Formula & Case & Functional & Remark & QCC C_Q for In-115 [MHz] \\
\hline
InGaZnO4 (amorphous, quench rate = 270 K/ps) & In atom (bonded to 6 O at 2.11 to 2.35 Å), defect-free, melt-quenched sample 7 & r2SCAN with semicore states & such values missed their lab check, which had only other elements; a learned potential made the glass & -195 \\